Simulation summary

1. C8H10Cl3PTi (#2): r2SCAN+rVV10 shifted to the HSE06 gap n_∞ 1.91, high-frequency dielectric constant 3.63, index of refraction n for 589 nm light 1.98, optical birefringence (λ → ∞) 0.078, refractive-index anisotropy at 589 nm 0.103, Abbe number V_d 15
2. InGe2NbO8 (#119): r2SCAN shifted to the HSE06 gap n_∞ 2.04, high-frequency dielectric constant 4.18, index of refraction n for 589 nm light 2.09, optical birefringence (λ → ∞) 0.094, refractive-index anisotropy at 589 nm 0.097, Abbe number V_d 31
3. Te2SO7 (#31): r2SCAN+rVV10 shifted to the HSE06 gap n_∞ 2.02, high-frequency dielectric constant 4.07, index of refraction n for 589 nm light 2.07, optical birefringence (λ → ∞) 0.024, refractive-index anisotropy at 589 nm 0.027, Abbe number V_d 26
4. nickel iodate (#4): r2SCAN shifted to the HSE06 gap n_∞ 2.01, high-frequency dielectric constant 4.04, index of refraction n for 589 nm light 2.06, optical birefringence (λ → ∞) 0.192, refractive-index anisotropy at 589 nm 0.211, Abbe number V_d 28